{"compound": "AlGeF5", "space_group": "Immm", "method": "r2SCAN meta-GGA", "electric field gradient (EFG) Vzz at aluminum nuclei [×10²¹ V/m²]": -1.36, "Al quadrupolar asymmetry parameter ηQ": 0.77, "modulus of the aluminum nuclear quadrupole coupling e²Qq/h [MHz]": 4.83, "position of the highest-frequency peak in the aluminum NQR spectrum [MHz]": 1.33, "electric field gradient (EFG) Vzz at germanium nuclei [×10²¹ V/m²]": -4.65, "Ge quadrupolar asymmetry parameter ηQ": 0.66}
{"compound": "Ti2IrTe6", "space_group": "C2/m", "method": "r²SCAN+rVV10", "CIELAB lightness L*": 69, "redness (a*)": 3, "CIE b*": 0.00, "CIELAB chroma C*": 3}
{"compound": "Zr3Fe2Ga4", "space_group": "C2/m", "method": "r2SCAN meta-GGA", "C46 [GPa]": 2.8}
{"compound": "Sr3CaMn2O8", "space_group": "P4mm", "method": "r²SCAN+U", "m*_DOS (electrons) [mₑ]": 1.4, "CB effective density of states at 300 K [cm⁻³]": 4.1e+19, "ΔE to next CB (same spin) [eV]": 0.01, "mh [mₑ]": 2.1, "density-of-states mass md* for holes [mₑ]": 3.8, "effective density of states at the valence band edge at 300 K [cm⁻³]": 1.9e+20}
{"compound": "Mn5GaSe8", "space_group": "F-43m", "method": "r2SCAN meta-GGA", "g(EF) [per eV per atom]": 0.32}
{"compound": "BaMg10Au2", "space_group": "Fmmm", "method": "r2SCAN meta-GGA", "electric field gradient (EFG) Vzz at barium nuclei [×10²¹ V/m²]": 3.06, "Ba quadrupolar asymmetry parameter ηQ": 0.24, "modulus of the barium nuclear quadrupole coupling e²Qq/h [MHz]": 17.5, "position of the highest-frequency peak in the barium NQR spectrum [MHz]": 8.81}
{"compound": "C18H28N4O8", "space_group": "P-1", "method": "r²SCAN+rVV10 shifted to the HSE06 gap", "direct optical absorption onset E_onset at 1 μm⁻¹ [eV]": 6.12, "computed absorption edge offset above Eg [eV]": 0.06, "direct optical absorption onset E_onset at 10 μm⁻¹ [eV]": 6.14, "direct absorption coefficient at 589 nm [per μm]": 0.00, "ideal PCE at 0.5 μm absorber thickness (direct transitions only) [%]": 0.0}
{"compound": "MnPd2Zn", "space_group": "Pmmm", "method": "r2SCAN meta-GGA", "plasma frequency [eV]": 3.91, "rms electron group velocity at EF [×10⁵ m/s]": 6.20, "ρ·λ [×10⁻¹⁶ Ω m²]": 21.9, "minimum plasma frequency [eV]": 3.38, "maximum Drude plasma frequency [eV]": 4.39, "best-axis ρλ [×10⁻¹⁶ Ω m²]": 17.8}
{"compound": "CsAgCu2S2", "space_group": "C2/m", "method": "r²SCAN+rVV10", "b-axis hole effective mass [mₑ]": 0.39, "hole effective mass at 6° from the normal to the bc plane [mₑ]": 1.3, "mh at 6° to [001] [mₑ]": 2.1}
{"compound": "Co2Ni", "space_group": "Immm", "method": "r2SCAN meta-GGA", "electric field gradient (EFG) Vzz at cobalt nuclei [×10²¹ V/m²]": -1.96, "Co quadrupolar asymmetry parameter ηQ": 0.34, "modulus of the cobalt nuclear quadrupole coupling e²Qq/h [MHz]": 19.9, "position of the highest-frequency peak in the cobalt NQR spectrum [MHz]": 4.20, "electric field gradient (EFG) Vzz at nickel nuclei [×10²¹ V/m²]": 1.02, "Ni quadrupolar asymmetry parameter ηQ": 0.49}
{"compound": "CoAl3", "space_group": "P63/mmc", "method": "r2SCAN meta-GGA", "optical reflectivity R at 450 nm [%]": 48, "optical reflectivity R at 550 nm [%]": 49, "optical reflectivity R at 633 nm [%]": 50, "optical reflectivity R at 650 nm [%]": 51}
{"compound": "TbAl3Cl12", "space_group": "P3112", "method": "r²SCAN+rVV10", "remark": "4f levels left out", "band gap pressure coefficient [meV/GPa]": -26.0, "computed derivative of the band gap with respect to ln V [eV]": 0.22, "computed aV (lowest direct gap) [eV]": 0.22, "B [GPa]": 8.4}